1. amorphous InGaZnO4 (cooled at 270 K/ps), O atom (bonded to 2 In and 1 Ga at 1.81 to 2.09 Å), defect-free, quenched sample 4: r2SCAN with semicore states (remark: such values missed their lab check; a learned potential made the glass) oxygen-17 quadrupolar coupling C_Q 4.43 MHz
2. SiF(CH3)3(ads) → Si(CH3)3(ads) + F(ads) on the W(110) surface: optB88-vdW//rev-vdW-DF2 (remark: not checked against measurements) reaction energy E_rxn, non-interacting separate adsorbates -0.29 eV
3. bare (110) face of molybdenum, reaction Mo(PhEt)2 → C16H19Mo* + H* (by C-H scission; Mo(PhEt)2 = bis(ethylbenzene)molybdenum) at a full inhibitor layer of 3-hexyne (bound by hexyne → C6H9* + ½ H2; 3.3 per nm²), less one molecule per cell,, 1.54 nm² cell, gas at 10 Pa: transition-state theory on r2SCAN+rVV10 (remark: not checked against measurements; with estimated vibrations) Arrhenius activation energy of the surface reaction starting from the adsorbed state at 250 °C 0.45 eV, log10 of the attempt frequency for reaction from the adsorbed state in s⁻¹ at 250 °C 12.5, log k (base 10, k in s⁻¹) for the surface reaction from the adsorbed state at 250 °C 8.1, log10 of the backward rate constant (s⁻¹) at 250 °C 1.4
4. a-SiO2 (4.1 Si-CH3/nm²), surface O atom (bonded to 2 Si, and to Ta of the adsorbate; 0.9 Å below the adsorbate-free surface's top heavy atom) beside intact adsorbed TaCl5, coverage 0.69 per nm²: PBEsol ΔSCF on r2SCAN+rVV10 geometries (remark: its lab check passed, but had no case like this; one small patch, and a learned potential made the glass) O 1s core ionization energy (relative to the vacuum level of the surface with no adsorbate, calibrated using one experimental peak) 537.71 eV, O 1s binding energy shift relative to the substrate peak 0.40 eV
5. RuSi [Pm-3m], stoichiometric crystal: r2SCAN + transition-state theory with r2SCAN vibrations (remark: this method missed its lab check on diffusion in compounds; a lower path may exist) E_a of the net-transport (non-tracer) diffusivity of Ru at 300 °C 3.82 eV, log₁₀(D / cm² s⁻¹) for net Ru transport at 100 °C (non-tracer) -50.6, log₁₀(D / cm² s⁻¹) for net Ru transport at 300 °C (non-tracer) -32.6, log₁₀(D / cm² s⁻¹) for net Ru transport at 400 °C (non-tracer) -27.6, frequency factor D_0 for net Ru transport (not the tracer value) 9 cm²/s, V_a of D_Ru (net-transport diffusivity, not tracer) 1.31 atomic volumes
6. gas-phase ligand-exchange reaction Ti(CH3)Cl3 + Al(CH3)3 → Ti(CH3)2Cl2 + Al(CH3)2Cl: collision-limit rate theory on r2SCAN-D4//ωB97X-D3(BJ) (remark: not checked against measurements; no saddle was found, and the real rate may be far lower; a second search found a slower path, over a saddle) log10 k_∞ at 100 °C (upper limit, k_∞ in cm³ molecule⁻¹ s⁻¹) -9.9, log10 k_∞ at 200 °C (upper limit, k_∞ in cm³ molecule⁻¹ s⁻¹) -9.7, log10 k_∞ at 300 °C (upper limit, k_∞ in cm³ molecule⁻¹ s⁻¹) -9.6, log10 k_∞ at 400 °C (upper limit, k_∞ in cm³ molecule⁻¹ s⁻¹) -9.5
7. breaking of the Si-N bond by HF2⁻(aq) in SiN_x modeled as the cluster SiF3-NHSiH3, no further explicit waters, etchant at 1 mol/L, associative path: ωB97M-V/SMD//B3LYP-D4 (remark: this method missed its lab check; with so few waters the separated reactants lie too high, so the etchant seems too reactive) ΔG_RC relative to isolated reactants (T = 25 °C) 10.6 kJ/mol, ΔG‡(TS1) vs. separated reactants (Si–F formation, 25 °C) 14.9 kJ/mol, Gibbs free energy of the first intermediate (adduct) relative to the separated reactants at 25 °C -35.6 kJ/mol, G(TS2) − G(separated reactants) for the Si–F bond-forming and H-transfer step at 25 °C 3.7 kJ/mol, Gibbs energy ΔG of the 2nd intermediate (addition complex) relative to the infinitely separated reactants at 25 °C -104.6 kJ/mol, Gibbs free energy of the product complex relative to the separated reactants at 25 °C -79.4 kJ/mol
8. isolated neutral Na–K atom pair, lowest electronic state found, positive if the K end is positive: scalar-relativistic r2SCAN dipole moment at R = 1.5 Å 2.52 D, dipole moment at R = 1.6 Å 2.49 D, dipole moment at R = 1.8 Å 2.43 D, dipole moment at R = 2 Å 2.41 D, dipole moment at R = 2.2 Å 2.45 D, dipole moment at R = 2.4 Å 2.53 D